Compound & Symmetry & System & Method & Remark & Result \\
\hline
KPdIn & #216 & under 1.5 GPa & MS2 & - & density of states within about 0.2 eV of the Fermi level 0.508 states/eV per atom; mean Fermi velocity 5.452 10⁵ m/s \\
ordered Si$_{2.5}$Ge$_{0.5}$C$_{2}$ & #8 & shear strain of +4.5% between the [100] and [010] directions & LDA & - & density of states within about 0.2 eV of the Fermi level 0.106 states/eV per atom; energy relative to the unstrained cell 6.497 meV/atom; shear stress 4.042 GPa \\
TaTiSi$_{4}$ & #38 & - & r2SCAN & - & density of states within about 0.2 eV of the Fermi level 0.414 states/eV per atom \\
L12-ordered Au$_{3}$Cu & - & uniaxial strain ε = +1% along [001] & r2SCAN & doubtful & density of states within about 0.2 eV of the Fermi level 0.318 states/eV per atom \\
Ta$_{2}$PdS$_{6}$ & - & sheet, in-plane strain: +1.6%, biaxial & LDA & - & density of states within about 0.2 eV of the Fermi level 0.158 states/eV per atom; energy relative to the unstrained cell 5.831 meV/atom; mean in-plane stress, positive in tension 1.819 N/m \\
V$_{6}$GaSi & #200 & - & AM05 & - & density of states within about 0.2 eV of the Fermi level 1.621 states/eV per atom; spin polarisation near the Fermi level -10.04 %; largest spin moment on one atom 0.164 μB \\
Cr3Si-type Nb$_{3}$Pt & - & uniaxial strain ε = +1% along [110] & PBE & - & density of states within about 0.2 eV of the Fermi level 1.219 states/eV per atom \\
WReO6 & P4/mmm & +1.5% biaxial strain in the (110) plane & PBE & - & density of states within about 0.2 eV of the Fermi level 0.179 states/eV per atom; mean in-plane stress, positive in tension 6.082 GPa \\